Calculated properties

We ran r2SCAN meta-GGA on CePd2Sn2 [P21/m] and found that its Fermi-level DOS including spin-orbit effects is 0.57 per eV per atom.

We ran r2SCAN+rVV10 on Cs2AuZnO [P21/m] and found that its Fermi-level DOS including spin-orbit effects is 0.12 per eV per atom.

We ran r2SCAN meta-GGA on MgSc2Sn [P4/mmm] and found that its Fermi-level DOS including spin-orbit effects is 0.56 per eV per atom.

We ran r2SCAN meta-GGA on HfSe4Ti2 [C2/m] and found that its Fermi-level DOS including spin-orbit effects is 0.35 per eV per atom.

When Hf2Mn9Ta [R-3m] is calculated with r2SCAN meta-GGA, the Fermi-level DOS including spin-orbit effects is 0.71 per eV per atom and the atomization energy per atom with SOC is 4.03 eV/atom.

When NiPtZn3 [C2/c] is calculated with r2SCAN meta-GGA, the Fermi-level DOS including spin-orbit effects is 0.28 per eV per atom and the atomization energy per atom with SOC is 3.19 eV/atom.

We ran r2SCAN+rVV10 on InSbTe2 [R-3m] and found that its Fermi-level DOS including spin-orbit effects is 0.07 per eV per atom.

When BiGa4Pd15 [P4/mmm] is calculated with r2SCAN meta-GGA, the Fermi-level DOS including spin-orbit effects is 0.64 per eV per atom.

When Ba4I2PdTe [P2/m] is calculated with r2SCAN+rVV10, the Fermi-level DOS including spin-orbit effects is 0.52 per eV per atom.

We ran r2SCAN meta-GGA on AsAuCaEu [F-43m] and found that its Fermi-level DOS including spin-orbit effects is 0.11 per eV per atom.

We ran r2SCAN meta-GGA on CaP2Pd2Pu [P-3m1] and found that its Fermi-level DOS including spin-orbit effects is 0.61 per eV per atom.

When Mg2P2Rh5Sn [P4/mbm] is calculated with r2SCAN meta-GGA, the Fermi-level DOS including spin-orbit effects is 0.35 per eV per atom.